Computed values

formula & case & method & remark & C Bader charge (ground state) [e] & Bader atomic charge q(C) in the core-hole final state, hole charge counted [e] & core-hole-induced increase in the adsorbate's Bader electron count (overestimates CT) \\
\hline
Si(111), with one Cl on each top Si atom & C atom (in C2H6Al; bonded to 3 H and Al; one of 2 alike) of reacted AlMe3 (split into C2H6AlCl (with Cl from the slab, with no bond to the surface) and CH3 (on Si)), coverage 0.87 per nm² & r2SCAN on r2SCAN+rVV10 geometries & other products may be lower & -0.72 & -1.38 & 0.14 \\